First-principles data

DFT-r2SCAN predicts that Ni3PtGa4 (space group R3) has a shear modulus of 67 GPa and a Young's modulus of 178 GPa. DFT-r2SCAN predicts that Y₇In₃N₂ (space group Cmmm) has a shear modulus of 52 GPa and a Young's modulus of 127 GPa. DFT-r2SCAN gives α-ScO(OH) (space group Pnma) a shear modulus of 61 GPa and a Young's modulus of 153 GPa. DFT-r2SCAN gives CaLaCrMoO6 (space group Pc) a shear modulus of 82 GPa and a Young's modulus of 214 GPa. r2SCAN+U predicts that TlGdW₂O₈ (space group C2/c) has a shear modulus of 44 GPa and a Young's modulus of 117 GPa. DFT-r2SCAN gives CaCuP (space group P6₃/mmc) a shear modulus of 57 GPa and a Young's modulus of 138 GPa. r2SCAN+rVV10 gives Cu₂BeSiTe₄ (space group I4̄2m) a shear modulus of 32 GPa and a Young's modulus of 81 GPa. DFT-r2SCAN gives YScSiO₅ (space group C2/c) a shear modulus of 71 GPa and a Young's modulus of 179 GPa. r2SCAN+U predicts that CuFeO₃ (space group R3̄) has a shear modulus of 92 GPa and a Young's modulus of 241 GPa. DFT-r2SCAN gives La2PdCu (space group Amm2) a shear modulus of 12 GPa and a Young's modulus of 33 GPa. r2SCAN+U gives Ni₂FeSbO₆ (space group R3) a shear modulus of 93 GPa and a Young's modulus of 241 GPa. r2SCAN+rVV10 predicts that KLaS2 (space group R-3m) has a shear modulus of 26 GPa and a Young's modulus of 64 GPa.